Computed values

r²SCAN+rVV10 predicts that Mn3Te8 (#148) has a Mn 3d partial density of states at the Fermi level per eV per Mn atom of 0.20, a Te 5s partial density of states at the Fermi level per eV per Te atom of 0.006 and a Te 5p partial density of states at the Fermi level per eV per Te atom of 0.42. DFT (r2SCAN) gives Mn2Co3Zn (Cmmm) a Mn 3d partial density of states at the Fermi level per eV per Mn atom of 0.53, a Co 3d partial density of states at the Fermi level per eV per Co atom of 0.86 and a Zn 3d partial density of states at the Fermi level per eV per Zn atom of 0.034. DFT (r2SCAN) predicts that Ga2InTi9 (#123) has a Ti 3d partial density of states at the Fermi level per eV per Ti atom of 0.95, an In 5s partial density of states at the Fermi level per eV per In atom of 0.011, an In 5p partial density of states at the Fermi level per eV per In atom of 0.17, a Ga 4s partial density of states at the Fermi level per eV per Ga atom of 0.011 and a Ga 4p partial density of states at the Fermi level per eV per Ga atom of 0.17. DFT (r2SCAN) predicts that HfTi3C2 (P-3m1) has a Hf 5d partial density of states at the Fermi level per eV per Hf atom of 0.69, a Ti 3d partial density of states at the Fermi level per eV per Ti atom of 0.85 and a C 2p partial density of states at the Fermi level per eV per C atom of 0.097. DFT (r2SCAN) predicts that GaGe2Si (#122) has a Ga 4s partial density of states at the Fermi level per eV per Ga atom of 0.014, a Ga 4p partial density of states at the Fermi level per eV per Ga atom of 0.51, a Ge 4s partial density of states at the Fermi level per eV per Ge atom of 0.015, a Ge 4p partial density of states at the Fermi level per eV per Ge atom of 0.59 and a Si 3p partial density of states at the Fermi level per eV per Si atom of 0.24. DFT (r2SCAN) gives AlAuAg (#187) an Ag 4d partial density of states at the Fermi level per eV per Ag atom of 0.071, an Au 5d partial density of states at the Fermi level per eV per Au atom of 0.10 and an Al 3p partial density of states at the Fermi level per eV per Al atom of 0.38. DFT (r2SCAN) gives Bi2Ni2Ba (#139) a Ba 5d partial density of states at the Fermi level per eV per Ba atom of 0.49, a Ni 3d partial density of states at the Fermi level per eV per Ni atom of 0.66, a Bi 6s partial density of states at the Fermi level per eV per Bi atom of 0.025 and a Bi 6p partial density of states at the Fermi level per eV per Bi atom of 0.38. DFT (r2SCAN) gives AgNiSr2 (#38) a Sr 4d partial density of states at the Fermi level per eV per Sr atom of 0.41, a Ni 3d partial density of states at the Fermi level per eV per Ni atom of 0.47 and an Ag 4d partial density of states at the Fermi level per eV per Ag atom of 0.031. r²SCAN+U gives NiSr2O3Cl (#129) a Sr 4d partial density of states at the Fermi level per eV per Sr atom of 0.016, a Ni 3d partial density of states at the Fermi level per eV per Ni atom of 0.27, an O 2p partial density of states at the Fermi level per eV per O atom of 0.31 and a Cl 3p partial density of states at the Fermi level per eV per Cl atom of 0.014. r²SCAN+rVV10 predicts that La8Ge3AsTe4 (#166) has a Te 5s partial density of states at the Fermi level per eV per Te atom of 0.001 and a Te 5p partial density of states at the Fermi level per eV per Te atom of 0.040. DFT (r2SCAN) predicts that Zn5RhLa6 (#71) has a La 5d partial density of states at the Fermi level per eV per La atom of 0.92, a La 4f partial density of states at the Fermi level per eV per La atom of 0.12, a Rh 4d partial density of states at the Fermi level per eV per Rh atom of 0.27 and a Zn 3d partial density of states at the Fermi level per eV per Zn atom of 0.013. DFT (r2SCAN) predicts that Sr2ZnScO5 (Cmc21) has a Sr 4d partial density of states at the Fermi level per eV per Sr atom of 0.042, a Zn 3d partial density of states at the Fermi level per eV per Zn atom of 0.25, a Sc 3d partial density of states at the Fermi level per eV per Sc atom of 0.039 and an O 2p partial density of states at the Fermi level per eV per O atom of 0.82. DFT (r2SCAN) predicts that CuRh2Ca8 (#8) has a Ca 3d partial density of states at the Fermi level per eV per Ca atom of 0.40, a Rh 4d partial density of states at the Fermi level per eV per Rh atom of 0.19 and a Cu 3d partial density of states at the Fermi level per eV per Cu atom of 0.042. DFT (r2SCAN) gives Co6MoV (#123) a V 3d partial density of states at the Fermi level per eV per V atom of 0.14, a Mo 4d partial density of states at the Fermi level per eV per Mo atom of 0.14 and a Co 3d partial density of states at the Fermi level per eV per Co atom of 0.44. DFT (r2SCAN) predicts that SnCr5Se8 (#8) has a Cr 3d partial density of states at the Fermi level per eV per Cr atom of 0.32, a Sn 5s partial density of states at the Fermi level per eV per Sn atom of 0.010, a Sn 5p partial density of states at the Fermi level per eV per Sn atom of 0.40 and a Se 4p partial density of states at the Fermi level per eV per Se atom of 0.11. r²SCAN+rVV10 predicts that NiBi3 (Pnma) has a Ni 3d partial density of states at the Fermi level per eV per Ni atom of 0.47, a Bi 6s partial density of states at the Fermi level per eV per Bi atom of 0.029 and a Bi 6p partial density of states at the Fermi level per eV per Bi atom of 0.40.